Calculated properties

a single Co adatom on Co(0001) under 1.5% of biaxial tension / RPBE / nearest-neighbour distance to Co at the saddle point for the most facile hop: 2.23 angstrom / perpendicular height at the transition state for the most favourable hop, referenced to the clean surface's highest atom: 1.73 angstrom / q$_{Bader}$(TS), lowest-barrier hop: 0.04 e / absolute value of the Hirshfeld-projected spin moment on the adatom, easiest-hop TS: 2.18 μB